ThWB<sub>4</sub> [No. 65] was studied in r²SCAN, where its stiffness matrix element C<sub>11</sub> equals 496 GPa, its stiffness matrix element C<sub>12</sub> equals 83.2 GPa, its stiffness matrix element C<sub>13</sub> equals 140 GPa, its stiffness matrix element C<sub>22</sub> equals 488 GPa, its stiffness matrix element C<sub>23</sub> equals 134 GPa and its stiffness matrix element C<sub>33</sub> equals 417 GPa.
KGd<sub>2</sub>CuMo<sub>4</sub>O<sub>16</sub> [No. 15] was studied in r²SCAN, where its stiffness matrix element C<sub>11</sub> equals 106 GPa, its stiffness matrix element C<sub>12</sub> equals 38.3 GPa, its stiffness matrix element C<sub>13</sub> equals 35.9 GPa, its stiffness matrix element C<sub>22</sub> equals 114 GPa, its stiffness matrix element C<sub>23</sub> equals 41.5 GPa and its stiffness matrix element C<sub>33</sub> equals 106 GPa.
C<sub>7</sub>H<sub>14</sub>AgF<sub>3</sub>O<sub>3</sub>S<sub>4</sub>Si [No. 4] was studied in r²SCAN+rVV10, where its stiffness matrix element C<sub>46</sub> equals 0.5 GPa.
Ba<sub>3</sub>Cu<sub>2</sub>As<sub>4</sub> [No. 12] was studied in r²SCAN+rVV10, where its stiffness matrix element C<sub>11</sub> equals 91.2 GPa, its stiffness matrix element C<sub>12</sub> equals 27.6 GPa, its stiffness matrix element C<sub>13</sub> equals 26.8 GPa, its stiffness matrix element C<sub>22</sub> equals 128 GPa, its stiffness matrix element C<sub>23</sub> equals 36.9 GPa and its stiffness matrix element C<sub>33</sub> equals 76.1 GPa.
IrS<sub>2</sub> [No. 12] was studied in r²SCAN, where its stiffness matrix element C<sub>44</sub> equals 72.4 GPa, its stiffness matrix element C<sub>55</sub> equals 89.3 GPa, its stiffness matrix element C<sub>66</sub> equals 76.4 GPa, its stiffness matrix element C<sub>15</sub> equals 13.7 GPa, its stiffness matrix element C<sub>25</sub> equals -2.3 GPa and its stiffness matrix element C<sub>35</sub> equals 31.5 GPa.
SmMnSi<sub>2</sub> [No. 63] was studied in r²SCAN, where its stiffness matrix element C<sub>44</sub> equals 80.6 GPa, its stiffness matrix element C<sub>55</sub> equals 78.9 GPa and its stiffness matrix element C<sub>66</sub> equals 85.1 GPa.
Within r²SCAN, ZrTi<sub>3</sub>Co<sub>2</sub> [No. 63] is found to have a stiffness matrix element C<sub>11</sub> of 220 GPa, a stiffness matrix element C<sub>12</sub> of 134 GPa, a stiffness matrix element C<sub>13</sub> of 87.2 GPa, a stiffness matrix element C<sub>22</sub> of 203 GPa, a stiffness matrix element C<sub>23</sub> of 74.5 GPa and a stiffness matrix element C<sub>33</sub> of 257 GPa.
Within r²SCAN, Mo3Rh5 [Amm2] is found to have a stiffness matrix element C<sub>44</sub> of 138 GPa, a stiffness matrix element C<sub>55</sub> of 139 GPa and a stiffness matrix element C<sub>66</sub> of 133 GPa.